Simulation summary

r²SCAN on HSE06 geometries run on wurtzite GaN [P6_3mc], Tc atom occupying a Ga lattice site, charge +1, spin 1/2, about Cs symmetry, nucleus: Ga with 4 N at 1.93 to 1.97 Å, 3.26 Å from the atom with the most spin, mean of 2 alike finished: ⁶⁹Ga quadrupolar coupling constant CQ = 11.4 MHz, atomic spin population (Voronoi partitioning) = 0.002 electrons